We ran r²SCAN+D3(BJ)+SOC on a trigonal Hf2TiSiC4(11-20) slab (P3m1, No. 156) (6.8 Å film) (remark: doubtful: it includes the strain energy of another functional's geometry) and found that its surface formation energy is 1.96 J m-2.
When an orthorhombic Mg4In3(0 0 1) slab (Immm, No. 71) (11.1 Å film) is calculated with DFT-r2SCAN, the surface formation energy is 0.77 J m-2.
When a monoclinic Rb2ZrCl4Br2(0 1 0) slab (C2/m, No. 12) (3.6 Å film) is calculated with optPBE-vdW (remark: doubtful: it includes the strain energy of another functional's geometry), the surface formation energy is 0.19 J m-2.
When the (110) surface of Sc5GeTe4 (I4/m) (12.9 Å film) is calculated with optPBE-vdW (remark: doubtful: it includes the strain energy of another functional's geometry), the surface formation energy is 0.61 J m-2.
We ran r²SCAN+SOC on a tetragonal Ta4In(0 0 1) slab (I4/m, No. 87) (3.5 Å film) and found that its surface formation energy is 2.30 J m-2.
When a hexagonal FrZnAs(11-20) slab (P-6m2, No. 187) (8.5 Å film) is calculated with DFT-PBEsol, the surface formation energy is 0.32 J m-2.
When an orthorhombic La2Au(0 0 1) slab (Pnma, No. 62) (4.7 Å film) is calculated with HSE03 (remark: doubtful: it includes the strain energy of another functional's geometry), the surface formation energy is 0.72 J m-2.
When a tetragonal Zr2AuAg(1 1 0) slab (P4/mmm, No. 123) (8.6 Å film) is calculated with WC (remark: doubtful: it includes the strain energy of another functional's geometry), the surface formation energy is 1.65 J m-2.
When a cubic UAs(1 1 0) slab (Pm-3m, No. 221) (9.8 Å film) is calculated with DFT-r2SCAN (remark: doubtful: it includes the strain energy of another functional's geometry), the surface formation energy is 0.90 J m-2.
We ran DFT-PBEsol on the (100) surface of YSc2ZrSb2 (I4mm) (8.3 Å film) and found that its surface formation energy is 1.30 J m-2.
When the (100) surface of TaIrZn2 (I-4m2) (10.4 Å film) is calculated with HSEsol (remark: doubtful: it includes the strain energy of another functional's geometry), the surface formation energy is 2.31 J m-2.
We ran DFT-r2SCAN on a monoclinic FeCr2Se4(0 1 0) slab (C2/m, No. 12) (7.2 Å film) and found that its surface formation energy is 0.79 J m-2.